## PdAuZn6 (P4/mmm), 197Au Mössbauer spectrum
r2SCAN results
Au Mössbauer ΔEQ: 0.05 mm/s

## CoPdAu (P4/nmm), 197Au Mössbauer spectrum
r2SCAN results
Au Mössbauer ΔEQ: 0.09 mm/s
electric field gradient Vzz at Au: 0.82 ×10²¹ V/m²
Au-site field-gradient asymmetry parameter: 0.00

## AuPd₅Te (P4/mmm), 197Au nuclear gamma resonance (NGR) spectrum
r2SCAN results
Au Mössbauer ΔEQ: 0.10 mm/s
electric field gradient Vzz at Au: 0.98 ×10²¹ V/m²
Au-site field-gradient asymmetry parameter: 0.00

## Zn₄AuNi₂ (I4/mmm), 197Au nuclear gamma resonance (NGR) spectrum
r2SCAN results
Au Mössbauer ΔEQ: 2.07 mm/s
electric field gradient Vzz at Au: 19.6 ×10²¹ V/m²
Au-site field-gradient asymmetry parameter: 0.00

## Ca3Ir2Zn9 (Immm), 193Ir Mössbauer spectrum
r2SCAN results
Ir Mössbauer ΔEQ: -1.47 mm/s
electric field gradient Vzz at Ir: -9.04 ×10²¹ V/m²
Ir-site field-gradient asymmetry parameter: 0.59

## Y4CoIr (C2/c), 193Ir Mössbauer spectrum
r2SCAN results
Ir Mössbauer ΔEQ: 2.25 mm/s
electric field gradient Vzz at Ir: 14.3 ×10²¹ V/m²
Ir-site field-gradient asymmetry parameter: 0.33

## GaInIrCa (Cmc2₁), 193Ir nuclear gamma resonance (NGR) spectrum
r2SCAN results
Ir Mössbauer ΔEQ: 1.48 mm/s
electric field gradient Vzz at Ir: 9.55 ×10²¹ V/m²
Ir-site field-gradient asymmetry parameter: 0.17

## Zn₁₁AuSc (C2/m), 197Au nuclear gamma resonance (NGR) spectrum
r2SCAN results
Au Mössbauer ΔEQ: -0.67 mm/s
electric field gradient Vzz at Au: -5.54 ×10²¹ V/m²
Au-site field-gradient asymmetry parameter: 0.93

## Zn₄Pt₂Ir (Cmmm), 193Ir nuclear gamma resonance (NGR) spectrum
r2SCAN results
Ir Mössbauer ΔEQ: -2.12 mm/s
electric field gradient Vzz at Ir: -12.7 ×10²¹ V/m²
Ir-site field-gradient asymmetry parameter: 0.71

## Sc4Co2NiIr (R-3m), 193Ir Mössbauer spectrum
r2SCAN results
Ir Mössbauer ΔEQ: -0.04 mm/s
electric field gradient Vzz at Ir: -0.28 ×10²¹ V/m²
Ir-site field-gradient asymmetry parameter: 0.00

## Ga₅IrTi (P4/mmm), 193Ir nuclear gamma resonance (NGR) spectrum
r2SCAN results
Ir Mössbauer ΔEQ: 0.99 mm/s
electric field gradient Vzz at Ir: 6.43 ×10²¹ V/m²
Ir-site field-gradient asymmetry parameter: 0.00

## Cu₃IrCa₂ (R3̄m), 193Ir nuclear gamma resonance (NGR) spectrum
r2SCAN results
Ir Mössbauer ΔEQ: -4.74 mm/s
electric field gradient Vzz at Ir: -30.7 ×10²¹ V/m²
Ir-site field-gradient asymmetry parameter: 0.00